Compound  Space group  Case  Method  Remark  Result
β-Si3N4(0001) with 6.0 NH2 and 6.0 NH per nm², after adsorbing 0.7 HCl per nm²  -  surface unit cell of 1.50 nm²  HSE06//r2SCAN+rVV10  -  highest occupied level of the slab (relative to vacuum) -5.68 eV; lowest unoccupied level of the slab (relative to vacuum) -1.04 eV
CH3C(C)CC(CH)CH2* + O* → CH2C(C)CC(CH)CH2* + OH* step on the (10-15) surface of Ru  -  -  harmonic transition-state theory on RPBE//rev-vdW-DF2  -  log10 of the forward rate constant in s⁻¹ (200 °C, per site at unit coverages) -1.9; log10 of the forward rate constant in s⁻¹ (300 °C, per site at unit coverages) 0.6; log10 of the forward rate constant in s⁻¹ (400 °C, per site at unit coverages) 2.3; log10 of the backward rate constant in s⁻¹ (300 °C, per site at unit coverages) 3.1
interstitial H near the interface of amorphous HfO2 on amorphous Al2O3  -  0.8 Å into the amorphous Al2O3 from interface 2, bonded to 1 O at charge +1, bonded to 2 Hf at charge -1  r2SCAN  one site in one model; a metastable level in HSE06; the H stays a proton, with its electrons on the stack's own atoms; a charge may be bound only by the small cell; its depth differs with its charge; the same calculation in HSE06 missed its lab check  transition level above valence band of amorphous HfO2 (+1/0) 4.17 eV
Pd_5 on single-layer MoS2  -  most stable cluster geometry obtained, surface reaction not included  r2SCAN+rVV10  this method missed its lab check  binding energy per atom against isolated adatoms (positive if bound) 0.26 eV; energy to detach one atom as an isolated adatom 0.42 eV; binding energy per atom against free atoms (positive if bound) 2.91 eV; energy to split into adsorbed clusters of 3 and 2 atoms 0.66 eV
gas-phase ion-pair formation e⁻ + HfCl3(NEt2) → HfCl3⁻ + NEt2⁺ (rearranged) + e⁻  -  -  B2GP-PLYP-D3(BJ)//ωB97X-D3(BJ)  not checked against measurements  thermochemical threshold energy at 0 K 8.11 eV
Y3AlC3  Pmma, No. 51  after r2SCAN structural relaxation, unit cell with b < a < c  LAK  without dispersion, so weakly bound layers or chains may lie too far apart  product ρλ of resistivity and mean free path (constant mean free path, along a) 20.4 ×10⁻¹⁶ Ω m²; product ρλ of resistivity and mean free path (constant mean free path, along b) 20.4 ×10⁻¹⁶ Ω m²; product ρλ of resistivity and mean free path (constant mean free path, along c) 43.7 ×10⁻¹⁶ Ω m²; product ρλ of resistivity and mean free path (constant mean free path, from the conductivity's mean over directions) 24.8 ×10⁻¹⁶ Ω m²
gas-phase reaction Al(iPr-amd)(CH3)2 → Al(CH3CH(CH3)NC(CH2)NCH(CH3)CH3)(CH3) + CH4  -  iPr-amd: N,N'-diisopropylacetamidinate  optB88-vdW//PBE0-D3(BJ)  the same calculation in ωB97M-V missed its lab check on main-group barriers  activation enthalpy at 298 K (one step) 236.6 kJ/mol
oxidation of the Si–Sn bond in the SiGeSn cluster model SiF3-SnH3 by HO2⁻ in water  -  with 3 extra water molecules treated explicitly, 1 mol L⁻¹ etchant, oxidation via a multistep mechanism  ωB97M-V/SMD//B3LYP-D4  this method missed its lab check  electronic energy of the seventh transition state relative to the separated reactants (Si-O breaks) -101.2 kJ/mol; electronic energy of the seventh intermediate relative to the separated reactants (adduct) -122.0 kJ/mol; electronic energy of the eighth transition state relative to the separated reactants (Sn-O forms, Si-Sn breaks and O-O breaks) -73.4 kJ/mol; electronic energy of the product complex relative to the separated reactants -593.7 kJ/mol